Relaxed structures from a DFT study of these cases:
- a Si vacancy with added 4 H near the interface of Si4O5N2 on Si(001)
- a Si vacancy near the interface of Si4O5N2 on Si(001)

They can include metastable forms and reference structures, such as a clean host or a free molecule. Learned potentials proposed many of the starting structures, and made any amorphous part.

A periodic cell (H10N22O54Si153, charge +1, net moment 1 μB), relaxed in r2SCAN:
239
Lattice="11.5491 0 0 0 11.5491 0 -0.5436 -0.5228 28.8671" pbc="T T T"
O 10.919 7.299 0.181
O 0.391 11.341 0.305
O 3.304 11.321 0.326
Si 10.295 11.417 0.488
Si 2.208 3.54 0.619
Si 9.308 3.848 0.582
O 5.142 6.011 0.584
Si 4.57 7.524 0.638
Si 4.949 11.245 0.611
Si 5.222 3.272 0.814
Si 9.465 7.443 1.001
Si 2.267 7.584 0.998
Si 1.843 11.344 1.111
Si 9.552 1.785 1.81
O 5.543 8.062 1.833
Si 5.465 5.23 2.03
Si 1.779 5.514 1.999
Si 9.533 9.578 1.954
Si 5.486 1.448 2.132
Si 1.824 1.826 2.222
Si 9.357 5.52 2.239
Si 5.519 9.65 2.285
Si 1.803 9.409 2.375
Si 7.575 1.715 3.256
Si 11.341 1.855 3.402
Si 7.368 5.608 3.413
Si 11.391 5.55 3.414
Si 7.599 9.65 3.381
Si 3.629 5.545 3.484
Si 11.318 9.458 3.504
Si 3.687 1.718 3.611
Si 3.668 9.556 3.732
Si 7.468 3.65 4.718
Si 7.472 7.61 4.696
Si 7.558 -0.072 4.807
Si 11.335 7.494 4.801
Si 11.339 11.446 4.783
Si 3.674 3.68 4.902
Si 11.353 3.7 4.854
Si 3.676 7.497 4.861
Si 3.623 11.44 5.04
Si 9.377 3.7 6.144
Si 9.378 7.529 6.119
Si 1.647 -0.114 6.242
Si 9.44 -0.108 6.183
Si 1.723 3.678 6.222
Si 5.618 3.671 6.197
Si 1.713 7.531 6.171
Si 5.614 7.551 6.171
Si 5.637 11.423 6.21
Si 9.389 1.797 7.55
Si 5.612 5.621 7.537
Si 9.377 5.626 7.522
Si 1.686 9.472 7.52
Si 5.585 9.476 7.535
Si 9.404 9.473 7.492
Si 1.701 1.781 7.601
Si 5.596 1.77 7.572
Si 1.714 5.623 7.561
Si 3.665 1.756 8.905
Si 11.307 1.781 8.896
Si 3.666 5.632 8.9
Si 7.492 5.628 8.939
Si 11.313 5.631 8.893
Si 3.623 9.495 8.857
Si 7.498 9.481 8.898
Si 11.319 9.486 8.869
Si 7.48 1.77 8.951
Si 11.315 -0.142 10.246
Si 3.664 3.679 10.246
Si 11.321 3.68 10.235
Si 3.618 7.594 10.236
Si 11.327 7.586 10.231
Si 3.642 -0.163 10.262
Si 7.458 -0.167 10.305
Si 7.464 3.698 10.294
Si 7.479 7.574 10.274
Si 1.705 -0.127 11.59
Si 9.404 -0.15 11.626
Si 1.714 3.621 11.556
Si 9.412 3.644 11.594
Si 1.69 7.565 11.612
Si 9.422 7.605 11.601
Si 5.527 7.659 11.612
Si 5.52 -0.184 11.693
Si 5.543 3.72 11.677
Si 1.673 5.537 12.847
Si 9.464 5.613 12.819
Si 5.447 5.747 12.923
Si 9.41 1.747 13.013
Si 1.719 1.752 13.018
Si 5.536 1.757 13.021
Si 1.698 9.533 12.956
Si 9.369 9.512 13.016
Si 5.521 9.479 13.158
Si 7.508 5.788 14.023
Si -0.22 5.443 14.235
Si 3.495 5.688 14.305
Si -0.232 9.431 14.31
Si -0.216 1.661 14.388
Si 7.471 1.734 14.378
Si 3.64 1.804 14.427
Si 3.515 9.48 14.478
Si 7.524 9.61 14.514
Si 7.343 3.879 15.276
Si 0.189 7.417 15.429
Si 2.646 7.524 15.577
Si 7.785 7.535 15.571
Si 3.595 3.81 15.721
Si -0.196 -0.269 15.78
Si 3.672 -0.108 15.821
Si -0.281 3.545 15.768
Si 7.617 -0.018 16.045
Si 9.099 3.874 16.735
Si 5.623 4.482 16.766
Si 9.782 7.078 16.765
H 4.968 7.756 16.827
Si 6.083 6.807 16.996
H 3.037 7.393 16.988
Si 1.701 0.119 17.075
H 1.63 1.616 17.054
Si 1.672 4.109 17.059
H 1.504 5.578 17.235
Si 5.57 -0.04 17.282
N 9.44 5.435 17.397
Si 9.699 -0.049 17.476
O 8.325 2.795 17.773
O 5.384 10.106 18.169
O 6.03 3.943 18.301
H 0.16 7.974 18.299
O 1.116 8.196 18.27
N 5.665 1.338 18.408
N 9.958 7.624 18.444
O 9.53 10.205 18.448
O 10.271 1.108 18.528
O 6.577 6.788 18.538
Si 6.909 2.603 18.582
O 2.013 3.533 18.551
Si 9.813 5.973 18.962
Si 1.865 -0.055 19.441
Si 9.463 8.93 19.442
O -0.318 5.397 19.476
O 3.378 8.678 19.454
Si 4.437 9.916 19.499
N 3.594 -0.113 19.592
Si 1.777 8.451 19.723
Si 4.577 1.298 19.792
Si 10.882 1.319 20.043
N 1.062 1.463 20.023
Si 7.281 7.001 19.956
N 7.881 8.628 20.017
O 7.418 2.309 20.083
Si 1.964 2.991 20.074
N 8.627 5.891 20.158
N 1.264 10.057 20.251
N 3.527 2.485 20.599
O 1.41 7.105 20.657
O 5.44 9.631 20.74
O 7.581 -0.334 20.764
Si 0.535 5.69 20.831
O 10.436 9.037 20.785
O 10.567 0.003 20.92
O 10.172 2.522 20.875
O 1.419 4.289 20.986
H 6.238 6.792 20.959
Si 7.04 9.711 21.034
Si 7.09 1.159 21.206
N 5.415 1.115 21.338
Si -0.101 10.245 21.266
Si 9.116 5.622 21.774
H 2.973 0.463 22.106
Si 3.936 1.567 22.084
N 10.843 5.853 22.057
Si 9.299 2.651 22.261
O 8.687 4.144 22.271
O 8.045 1.626 22.423
O 8.169 6.691 22.555
O 7.324 9.248 22.577
O 0.436 10.456 22.785
Si 7.267 7.8 23.308
O 5.68 7.401 23.367
O 10.239 2.386 23.541
O 3.999 2.027 23.649
Si 11.028 6.159 23.745
H 1.336 4.739 23.773
O 10.859 7.743 24.094
Si 1.01 10.928 24.248
H 7.112 4.381 24.327
N 0.918 5.458 24.348
O 3.253 8.08 24.343
O 2.534 -0.06 24.384
O 9.698 5.536 24.465
Si 4.735 7.496 24.68
O 0.112 0.599 24.803
Si 3.61 1.039 24.921
N 7.874 7.744 24.913
Si 10.488 1.686 24.973
N 7.149 4.947 25.164
N 0.908 9.495 25.169
Si 8.426 6.08 25.315
O 4.933 0.261 25.439
O 4.629 6.01 25.365
Si 10.936 8.761 25.361
O 9.816 9.922 25.427
O 9.193 0.927 25.583
Si 2.231 8.51 25.553
N 5.409 8.6 25.818
O 10.9 2.855 25.996
Si 1.391 5.564 26.001
Si 7.089 8.82 26.025
N 7.29 10.542 26.018
O 3.053 1.964 26.127
Si 5.766 5.135 26.156
O 1.844 7.095 26.248
Si 8.913 11.018 26.227
O 2.519 4.49 26.434
Si 5.957 -0.093 26.658
O 10.893 7.932 26.745
O 3.002 9.396 26.652
N 5.132 3.662 26.79
N 8.898 6.148 26.947
Si 3.436 3.287 27.011
N 0.04 5.278 27.039
Si 4.489 9.089 27.167
O 6.518 1.282 27.313
Si -0.388 3.645 27.367
O 6.314 6.022 27.415
Si 10.48 6.524 27.441
O 7.479 8.374 27.547
O 9.235 11.025 27.824
Si 6.115 2.745 27.917
Si 7.645 6.787 27.939
N 5.129 10.524 27.891
O 0.756 2.818 28.149
O 4.39 7.875 28.214
O 7.481 3.437 28.441
O 9.962 3.647 28.424
H 1.201 7.331 28.519
N 3.216 2.968 28.728

A periodic cell (H10N22O54Si153), relaxed in r2SCAN:
239
Lattice="11.5491 0 0 0 11.5491 0 -0.5436 -0.5228 28.8671" pbc="T T T"
O 10.905 7.301 0.172
O 0.393 11.349 0.289
O 3.304 11.325 0.316
Si 10.298 11.421 0.488
Si 2.194 3.552 0.634
Si 9.294 3.85 0.583
O 5.147 6.022 0.585
Si 4.57 7.533 0.646
Si 4.947 11.251 0.62
Si 5.203 3.283 0.822
Si 9.458 7.452 1.007
Si 2.269 7.588 1.005
Si 1.844 11.349 1.109
Si 9.558 1.788 1.807
O 5.552 8.07 1.832
Si 5.467 5.236 2.032
Si 1.784 5.522 2.002
Si 9.546 9.586 1.954
Si 5.487 1.455 2.128
Si 1.832 1.826 2.217
Si 9.362 5.522 2.235
Si 5.531 9.661 2.28
Si 1.815 9.422 2.369
Si 7.582 1.719 3.258
Si 11.352 1.857 3.403
Si 7.377 5.609 3.419
Si 11.399 5.558 3.414
Si 7.612 9.655 3.385
Si 3.638 5.558 3.49
Si 11.335 9.456 3.504
Si 3.693 1.723 3.616
Si 3.684 9.564 3.73
Si 7.493 3.649 4.727
Si 7.493 7.613 4.7
Si 7.58 -0.065 4.814
Si 11.378 3.704 4.846
Si 11.354 7.497 4.799
Si 11.362 11.447 4.776
Si 3.694 3.685 4.899
Si 3.693 7.509 4.86
Si 3.639 11.447 5.039
Si 9.416 3.701 6.149
Si 9.407 7.53 6.124
Si 9.476 -0.106 6.186
Si 1.745 3.682 6.224
Si 5.636 3.672 6.201
Si 1.734 7.532 6.175
Si 5.634 7.554 6.174
Si 1.667 11.434 6.245
Si 5.653 11.427 6.213
Si 5.646 5.624 7.54
Si 9.421 5.628 7.529
Si 1.711 9.472 7.524
Si 5.613 9.478 7.539
Si 9.447 9.473 7.497
Si 1.726 1.782 7.601
Si 5.62 1.771 7.579
Si 9.457 1.798 7.559
Si 1.746 5.626 7.567
Si 3.68 1.758 8.914
Si 7.533 1.77 8.921
Si 11.369 1.782 8.947
Si 3.698 5.634 8.906
Si 7.533 5.623 8.932
Si 11.357 5.633 8.914
Si 3.65 9.494 8.863
Si 7.538 9.477 8.89
Si 11.36 9.483 8.891
Si 3.661 7.595 10.248
Si -0.164 -0.161 10.295
Si 3.667 -0.166 10.27
Si 7.53 -0.158 10.273
Si -0.169 3.699 10.284
Si 3.689 3.683 10.257
Si 7.522 3.684 10.27
Si -0.17 7.587 10.263
Si 7.528 7.569 10.265
Si 5.591 -0.161 11.625
Si 9.45 -0.159 11.637
Si 9.444 3.633 11.605
Si 1.775 3.674 11.631
Si 5.601 3.694 11.632
Si 5.584 7.646 11.605
Si 9.46 7.591 11.608
Si 1.774 -0.17 11.675
Si 1.75 7.571 11.652
Si 9.488 5.6 12.831
Si 5.517 5.696 12.877
Si 5.593 1.745 12.989
Si 9.448 1.735 13.03
Si 1.76 1.765 13.039
Si 1.752 5.602 12.966
Si 9.434 9.497 13.023
Si 1.815 9.472 13.081
Si 5.64 9.531 13.072
Si 7.526 5.769 14.032
Si -0.213 5.449 14.255
Si -0.186 9.455 14.344
Si -0.177 1.693 14.409
Si 7.498 1.717 14.374
Si 3.705 1.829 14.394
Si 3.66 5.711 14.352
Si 3.764 9.52 14.497
Si 7.569 9.622 14.495
Si 7.348 3.855 15.279
Si -0.167 7.41 15.469
Si 7.589 7.544 15.576
Si 3.666 3.796 15.723
Si -0.168 -0.234 15.799
Si 3.731 -0.044 15.807
Si 11.25 3.59 15.789
Si 3.898 7.555 15.842
Si 7.626 -0.024 16.049
H 1.064 7.281 16.267
Si 9.07 3.856 16.756
Si 5.658 4.442 16.805
Si 9.517 7.08 16.78
H 2.795 7.486 16.824
Si 5.866 6.794 16.924
H 1.783 1.832 17.016
Si 1.745 3.326 17.006
Si 1.781 11.057 17.042
H 1.928 9.575 17.055
Si 5.574 -0.042 17.296
N 9.322 5.425 17.427
Si 9.692 -0.047 17.46
O 8.313 2.756 17.783
O 5.336 10.094 18.169
N 5.662 1.331 18.434
O 6.058 3.945 18.353
N 9.852 7.63 18.438
H 0.119 7.82 18.38
O 1.087 7.954 18.396
O 9.496 10.22 18.45
O 10.243 1.117 18.515
O 6.325 6.956 18.497
Si 6.911 2.584 18.611
O 1.971 3.741 18.584
Si 9.738 5.986 18.968
Si 1.841 -0.064 19.381
Si 9.398 8.942 19.436
O 11.168 5.448 19.493
O 3.343 8.663 19.497
Si 4.394 9.911 19.508
N 3.565 -0.11 19.602
Si 4.551 1.299 19.799
Si 1.747 8.405 19.79
N 1.05 1.489 19.918
Si 7.156 7.034 19.885
Si 10.869 1.337 20.014
N 7.811 8.642 20.001
O 7.419 2.299 20.112
Si 1.936 3.034 20.058
N 8.51 5.909 20.13
N 1.221 10.044 20.221
N 3.496 2.505 20.585
O 7.544 -0.334 20.786
O 1.384 7.099 20.794
O 10.374 9.057 20.779
O 5.393 9.649 20.758
O 10.574 0.029 20.909
O 10.164 2.529 20.871
Si 0.474 5.696 20.859
H 6.155 6.807 20.926
O 1.346 4.28 21.011
Si 6.993 9.714 21.043
Si 7.062 1.158 21.232
Si -0.131 10.246 21.245
N 5.382 1.136 21.352
Si 9.024 5.628 21.745
H 2.92 0.496 22.097
Si 3.894 1.592 22.082
N 10.754 5.855 22.052
O 8.628 4.137 22.235
Si 9.274 2.658 22.25
O 8.033 1.617 22.44
O 8.093 6.677 22.559
O 7.288 9.247 22.58
O 0.419 10.443 22.764
Si 7.219 7.801 23.314
O 5.632 7.41 23.369
O 10.209 2.419 23.541
O 3.956 2.042 23.649
Si 10.964 6.159 23.736
H 1.258 4.722 23.759
O 10.809 7.745 24.087
Si 0.984 10.925 24.228
H 7.075 4.383 24.338
N 0.864 5.461 24.327
O 3.22 8.095 24.341
O 2.507 -0.057 24.378
O 9.645 5.534 24.468
Si 4.699 7.51 24.689
O 0.08 0.6 24.758
Si 3.58 1.044 24.921
N 7.833 7.751 24.915
Si 10.468 1.695 24.961
N 7.107 4.957 25.169
N 0.875 9.497 25.156
Si 8.383 6.089 25.323
O 4.91 0.271 25.425
O 4.593 6.027 25.378
Si 10.903 8.764 25.353
O 9.786 9.928 25.422
O 9.178 0.935 25.58
Si 2.197 8.514 25.552
N 5.377 8.618 25.818
O 10.912 2.846 25.99
Si 1.353 5.561 25.98
Si 7.057 8.833 26.029
N 7.267 10.555 26.016
O 3.029 1.963 26.132
Si 5.731 5.148 26.167
O 1.809 7.091 26.227
Si 8.892 11.027 26.23
O 2.482 4.483 26.408
Si 5.931 -0.08 26.654
O 10.868 7.934 26.736
O 2.966 9.393 26.657
N 5.101 3.674 26.792
N 8.868 6.161 26.948
Si 3.406 3.293 27.016
N 0.009 5.278 27.026
Si 4.458 9.103 27.172
O 6.49 1.298 27.299
Si -0.404 3.644 27.365
O 6.291 6.038 27.417
Si 10.455 6.526 27.435
O 7.453 8.386 27.548
O 9.224 11.029 27.822
Si 6.088 2.756 27.923
Si 7.621 6.801 27.949
N 5.106 10.538 27.882
O 0.736 2.831 28.164
O 4.375 7.887 28.215
O 9.924 3.641 28.392
O 7.454 3.442 28.452
H 1.205 7.321 28.52
N 3.197 2.983 28.728

A periodic cell (H10N22O54Si153, charge +1, net moment 1 μB), relaxed in r2SCAN:
239
Lattice="11.5491 0 0 0 11.5491 0 -0.5436 -0.5228 28.8671" pbc="T T T"
O 10.908 7.304 0.168
O 0.395 11.345 0.283
O 3.307 11.321 0.311
Si 10.301 11.421 0.481
Si 2.197 3.55 0.627
Si 9.295 3.851 0.583
O 5.156 6.02 0.58
Si 4.574 7.529 0.642
Si 4.948 11.249 0.619
Si 5.208 3.283 0.817
Si 9.46 7.449 1.004
Si 2.272 7.583 0.998
Si 1.846 11.345 1.102
Si 9.558 1.786 1.801
O 5.553 8.067 1.83
Si 9.544 9.584 1.948
Si 5.47 5.235 2.029
Si 1.784 5.518 1.995
Si 5.487 1.454 2.124
Si 1.833 1.822 2.21
Si 9.36 5.522 2.235
Si 5.53 9.658 2.278
Si 1.814 9.417 2.362
Si 7.582 1.715 3.253
Si 11.352 1.853 3.396
Si 7.376 5.606 3.419
Si 11.4 5.554 3.409
Si 7.612 9.651 3.38
Si 3.637 5.553 3.483
Si 11.334 9.451 3.497
Si 3.692 1.72 3.61
Si 3.682 9.559 3.725
Si 7.492 3.644 4.722
Si 7.491 7.61 4.697
Si 7.578 -0.069 4.809
Si 11.376 3.699 4.84
Si 11.352 7.492 4.793
Si 11.36 11.442 4.768
Si 3.692 3.681 4.893
Si 3.691 7.504 4.854
Si 3.636 11.443 5.033
Si 9.414 3.695 6.144
Si 9.405 7.523 6.118
Si 1.742 3.676 6.218
Si 5.634 3.666 6.195
Si 1.731 7.526 6.168
Si 5.63 7.548 6.168
Si 1.664 11.428 6.238
Si 5.65 11.42 6.206
Si 9.474 11.436 6.18
Si 5.642 5.617 7.533
Si 9.417 5.62 7.523
Si 1.707 9.466 7.517
Si 5.609 9.472 7.532
Si 9.444 9.466 7.49
Si 1.722 1.776 7.594
Si 5.616 1.763 7.573
Si 9.453 1.79 7.552
Si 1.742 5.62 7.56
Si 3.675 1.75 8.907
Si 7.529 1.759 8.914
Si 11.365 1.774 8.94
Si 3.694 5.625 8.9
Si 7.528 5.615 8.927
Si 11.353 5.624 8.907
Si 3.645 9.487 8.855
Si 7.534 9.468 8.882
Si 11.357 9.475 8.883
Si 3.657 7.587 10.239
Si -0.17 -0.17 10.287
Si 3.659 -0.175 10.263
Si 7.525 -0.169 10.266
Si -0.174 3.69 10.276
Si 3.683 3.674 10.251
Si 7.512 3.673 10.262
Si -0.174 7.578 10.254
Si 7.523 7.561 10.26
Si 5.584 -0.17 11.615
Si 9.445 -0.17 11.631
Si 9.435 3.623 11.592
Si 1.768 3.658 11.624
Si 5.592 3.681 11.629
Si 1.745 7.557 11.642
Si 5.577 7.638 11.599
Si 9.457 7.585 11.601
Si 1.765 -0.179 11.668
Si 9.475 5.589 12.817
Si 5.505 5.687 12.87
Si 5.582 1.729 12.986
Si 9.438 1.726 13.018
Si 1.752 1.751 13.037
Si 1.748 5.587 12.956
Si 9.434 9.487 13.022
Si 1.812 9.458 13.069
Si 5.634 9.525 13.064
Si 7.516 5.762 14.023
Si -0.224 5.414 14.233
Si -0.179 9.438 14.344
Si -0.192 1.676 14.397
Si 7.491 1.712 14.364
Si 3.695 1.794 14.394
Si 3.649 5.684 14.35
Si 3.754 9.497 14.486
Si 7.565 9.631 14.487
Si 7.33 3.849 15.27
Si -0.193 7.375 15.445
Si 7.53 7.552 15.56
Si 3.663 3.763 15.721
Si -0.168 -0.254 15.805
Si 3.729 -0.09 15.819
Si 11.24 3.569 15.787
Si 3.877 7.538 15.829
Si 7.627 -0.019 16.046
H 0.986 7.188 16.31
Si 9.055 3.842 16.738
Si 9.461 7.039 16.705
Si 5.646 4.431 16.807
H 2.768 7.487 16.808
Si 5.833 6.781 16.93
H 1.757 1.786 17.021
Si 1.738 3.314 17
Si 1.765 11.214 17.065
Si 5.583 -0.036 17.297
N 9.284 5.429 17.422
Si 9.693 -0.041 17.46
H 1.256 8.79 17.674
O 8.318 2.751 17.78
O 5.365 10.106 18.185
H 10.96 7.828 18.343
N 5.664 1.343 18.427
O 6.07 3.953 18.357
N 9.929 7.642 18.442
O 1.033 8.135 18.365
O 9.516 10.211 18.449
O 10.251 1.116 18.519
O 6.32 6.96 18.494
Si 6.916 2.587 18.608
O 1.972 3.726 18.576
Si 9.732 5.934 18.96
Si 1.855 -0.034 19.413
O 11.171 5.433 19.46
O 3.356 8.694 19.494
Si 9.38 8.986 19.483
Si 4.413 9.94 19.512
N 3.577 -0.088 19.598
Si 4.562 1.323 19.8
Si 1.764 8.472 19.795
N 1.053 1.504 19.945
Si 7.135 7.027 19.889
Si 10.87 1.352 20.02
N 7.804 8.638 19.992
O 7.433 2.299 20.103
Si 1.948 3.045 20.062
N 8.516 5.929 20.116
N 1.236 10.082 20.258
N 3.506 2.521 20.589
O 1.356 7.12 20.669
O 7.553 -0.331 20.775
Si 0.471 5.702 20.834
O 10.386 9.075 20.786
O 5.395 9.657 20.768
O 10.564 0.042 20.91
O 10.169 2.549 20.867
H 6.139 6.797 20.931
O 1.359 4.308 20.994
Si 6.993 9.724 21.05
Si 7.074 1.165 21.229
N 5.394 1.147 21.346
Si -0.128 10.277 21.274
Si 9.033 5.649 21.748
N 10.766 5.882 22.029
H 2.936 0.504 22.091
Si 3.909 1.6 22.089
O 8.636 4.154 22.215
Si 9.282 2.673 22.253
O 8.045 1.626 22.433
O 8.092 6.707 22.525
O 7.305 9.258 22.575
O 0.41 10.469 22.784
Si 7.223 7.813 23.318
O 5.637 7.428 23.358
O 10.218 2.433 23.538
O 3.972 2.048 23.65
Si 10.976 6.174 23.73
H 1.2 4.665 23.786
O 10.831 7.758 24.078
H 7.082 4.379 24.331
N 0.869 5.463 24.315
O 3.227 8.105 24.332
Si 0.99 10.945 24.253
O 2.514 -0.044 24.373
O 9.639 5.551 24.428
Si 4.704 7.516 24.685
O 0.089 0.624 24.773
Si 3.591 1.051 24.926
N 7.843 7.755 24.909
Si 10.466 1.709 24.967
N 7.112 4.962 25.156
N 0.883 9.509 25.161
Si 8.388 6.089 25.317
O 4.917 0.271 25.424
O 4.6 6.029 25.362
Si 10.91 8.774 25.353
O 9.793 9.937 25.408
Si 2.205 8.522 25.548
O 9.174 0.939 25.566
N 5.385 8.618 25.815
O 10.893 2.867 25.99
Si 1.358 5.564 25.975
Si 7.064 8.835 26.029
N 7.272 10.556 26.011
O 3.033 1.969 26.129
Si 5.735 5.149 26.157
O 1.808 7.096 26.208
Si 8.896 11.032 26.224
O 2.488 4.488 26.398
Si 5.937 -0.079 26.655
O 10.869 7.938 26.729
O 2.976 9.395 26.653
N 5.106 3.676 26.785
N 8.878 6.158 26.937
Si 3.411 3.3 27.014
N 0.017 5.284 27.022
Si 4.467 9.102 27.173
O 6.496 1.3 27.295
Si -0.401 3.653 27.371
O 6.298 6.042 27.402
Si 10.461 6.53 27.433
O 7.466 8.384 27.543
O 9.233 11.035 27.813
Si 6.095 2.759 27.919
Si 7.629 6.797 27.942
N 5.114 10.536 27.882
O 0.744 2.831 28.151
O 4.38 7.883 28.21
O 7.464 3.445 28.44
O 9.937 3.656 28.408
H 1.21 7.316 28.512
N 3.201 2.987 28.724

A periodic cell (H10N22O54Si153, charge +2), relaxed in r2SCAN:
239
Lattice="11.5491 0 0 0 11.5491 0 -0.5436 -0.5228 28.8671" pbc="T T T"
O 10.911 7.307 0.169
O 0.398 11.345 0.285
O 3.31 11.322 0.313
Si 10.305 11.422 0.482
Si 2.2 3.55 0.632
Si 9.298 3.853 0.584
O 5.162 6.021 0.581
Si 4.578 7.529 0.643
Si 4.951 11.251 0.62
Si 5.212 3.284 0.819
Si 9.464 7.449 1.004
Si 2.276 7.582 0.998
Si 1.849 11.345 1.104
Si 9.561 1.787 1.802
O 5.555 8.067 1.833
Si 9.547 9.584 1.946
Si 5.475 5.235 2.029
Si 1.786 5.518 1.998
Si 5.49 1.454 2.126
Si 1.836 1.821 2.213
Si 9.364 5.522 2.237
Si 5.533 9.658 2.278
Si 1.817 9.415 2.361
Si 7.586 1.714 3.253
Si 11.354 1.852 3.397
Si 7.38 5.606 3.42
Si 11.402 5.553 3.41
Si 7.615 9.65 3.378
Si 3.641 5.552 3.484
Si 11.336 9.449 3.494
Si 3.695 1.718 3.612
Si 3.684 9.558 3.724
Si 7.494 3.643 4.722
Si 7.493 7.61 4.695
Si 7.581 -0.072 4.808
Si 11.378 3.697 4.842
Si 11.354 7.491 4.792
Si 11.361 11.439 4.767
Si 3.696 3.68 4.895
Si 3.693 7.502 4.852
Si 3.638 11.44 5.033
Si 9.414 3.692 6.145
Si 9.407 7.521 6.116
Si 1.745 3.674 6.217
Si 5.639 3.663 6.197
Si 1.733 7.523 6.165
Si 5.632 7.546 6.166
Si 1.666 11.424 6.236
Si 5.653 11.414 6.204
Si 9.476 11.431 6.179
Si 5.645 5.617 7.532
Si 9.416 5.621 7.522
Si 1.709 9.461 7.514
Si 5.612 9.466 7.532
Si 9.444 9.46 7.49
Si 1.724 1.771 7.59
Si 5.619 1.756 7.571
Si 9.453 1.785 7.55
Si 1.743 5.619 7.557
Si 3.677 1.744 8.901
Si 7.531 1.748 8.915
Si 11.366 1.768 8.934
Si 3.696 5.623 8.896
Si 7.529 5.618 8.93
Si 11.353 5.622 8.903
Si 3.646 9.481 8.852
Si 7.536 9.46 8.885
Si 11.358 9.469 8.881
Si 3.684 3.668 10.241
Si 3.661 7.582 10.239
Si -0.171 -0.176 10.282
Si 3.662 -0.18 10.258
Si 7.529 -0.182 10.27
Si -0.177 3.685 10.266
Si 7.51 3.669 10.251
Si -0.174 7.573 10.254
Si 7.524 7.559 10.275
Si 5.583 -0.179 11.613
Si 9.452 -0.185 11.635
Si 9.431 3.617 11.577
Si 1.767 3.651 11.609
Si 5.592 3.679 11.617
Si 1.747 7.548 11.637
Si 5.571 7.638 11.611
Si 9.466 7.583 11.614
Si 1.766 -0.187 11.659
Si 9.467 5.574 12.811
Si 1.746 5.574 12.947
Si 5.505 5.675 12.868
Si 1.747 1.744 13.023
Si 5.593 1.727 12.97
Si 9.421 1.725 13.001
Si 9.45 9.482 13.049
Si 1.818 9.451 13.06
Si 5.633 9.529 13.081
Si 7.513 5.757 14.022
Si -0.226 5.393 14.218
Si 3.641 5.661 14.345
Si -0.207 1.658 14.369
Si 7.489 1.711 14.364
Si 3.699 1.776 14.363
Si -0.144 9.42 14.368
Si 3.737 9.488 14.496
Si 7.568 9.638 14.498
Si 7.328 3.846 15.27
Si -0.2 7.341 15.45
Si 7.531 7.553 15.552
Si 3.694 3.727 15.716
Si -0.197 -0.247 15.807
Si 3.744 -0.082 15.816
Si 11.203 3.537 15.777
Si 3.901 7.516 15.82
Si 7.625 -0.01 16.053
H 0.983 7.042 16.292
Si 9.448 7.04 16.71
Si 9.036 3.847 16.757
Si 5.658 4.431 16.822
H 2.814 7.433 16.827
Si 5.851 6.778 16.939
H 1.715 1.714 16.998
Si 1.726 3.386 16.96
Si 1.74 0.068 17.05
Si 5.588 -0.02 17.31
N 9.276 5.434 17.43
Si 9.676 -0.025 17.48
H 1.436 7.831 17.615
O 8.316 2.752 17.796
O 5.357 10.122 18.188
H 10.927 7.89 18.323
O 1.004 8.382 18.285
N 5.657 1.356 18.437
O 6.073 3.961 18.371
N 9.911 7.663 18.437
O 10.268 1.127 18.527
O 1.968 3.658 18.542
O 6.327 6.966 18.5
O 9.485 10.232 18.464
Si 6.914 2.592 18.628
Si 9.727 5.951 18.965
O 11.18 5.458 19.437
Si 1.849 0.01 19.454
O 3.341 8.717 19.462
Si 9.357 9.002 19.493
Si 4.408 9.954 19.516
N 3.568 -0.073 19.602
Si 1.744 8.529 19.747
Si 4.561 1.337 19.814
Si 7.131 7.032 19.906
Si 10.852 1.37 20.045
N 1.04 1.529 19.982
N 7.788 8.648 20.008
O 7.428 2.303 20.119
Si 1.947 3.056 20.077
N 8.518 5.941 20.121
N 1.208 10.119 20.231
N 3.505 2.537 20.591
O 1.347 7.158 20.601
O 7.539 -0.322 20.789
Si 0.47 5.74 20.818
O 10.382 9.087 20.781
O 5.38 9.666 20.774
O 10.544 0.058 20.927
O 10.153 2.571 20.876
H 6.125 6.789 20.935
O 1.375 4.351 20.954
Si 6.978 9.734 21.07
Si 7.069 1.174 21.251
Si -0.143 10.294 21.281
N 5.386 1.159 21.356
Si 9.037 5.669 21.758
N 10.776 5.902 22.02
H 2.922 0.529 22.091
Si 3.905 1.617 22.106
O 8.632 4.176 22.222
Si 9.273 2.694 22.272
O 8.037 1.644 22.45
O 8.095 6.739 22.511
O 7.291 9.275 22.591
O 0.427 10.473 22.774
Si 7.22 7.824 23.33
O 5.638 7.43 23.36
O 10.217 2.45 23.545
O 3.971 2.06 23.662
Si 10.984 6.187 23.732
H 1.161 4.635 23.811
O 10.841 7.769 24.074
H 7.083 4.38 24.331
N 0.873 5.466 24.313
O 3.23 8.111 24.331
Si 0.995 10.951 24.255
O 2.519 -0.036 24.37
O 9.636 5.564 24.408
Si 4.705 7.518 24.689
O 0.089 0.632 24.756
Si 3.593 1.055 24.939
N 7.848 7.76 24.913
Si 10.468 1.715 24.973
N 7.114 4.966 25.153
N 0.887 9.517 25.16
Si 8.391 6.093 25.317
O 4.92 0.275 25.426
O 4.601 6.03 25.362
Si 10.914 8.782 25.356
O 9.797 9.944 25.406
Si 2.209 8.527 25.548
O 9.177 0.944 25.566
N 5.388 8.62 25.818
O 10.902 2.871 25.993
Si 1.361 5.568 25.977
Si 7.067 8.839 26.037
N 7.275 10.558 26.013
O 3.031 1.971 26.139
Si 5.737 5.151 26.158
O 1.807 7.101 26.202
Si 8.898 11.036 26.226
O 2.491 4.49 26.398
Si 5.941 -0.076 26.659
O 10.872 7.941 26.727
O 2.979 9.399 26.654
N 5.109 3.678 26.787
N 8.884 6.159 26.935
Si 3.414 3.305 27.02
N 0.021 5.287 27.023
Si 4.469 9.104 27.175
O 6.501 1.303 27.297
Si -0.395 3.656 27.376
O 6.302 6.044 27.401
Si 10.466 6.533 27.434
O 7.472 8.385 27.547
O 9.238 11.038 27.813
Si 6.098 2.761 27.92
Si 7.634 6.796 27.943
N 5.117 10.539 27.884
O 0.747 2.833 28.156
O 4.381 7.885 28.212
O 7.467 3.448 28.442
O 9.94 3.659 28.41
H 1.214 7.313 28.512
N 3.205 2.991 28.729
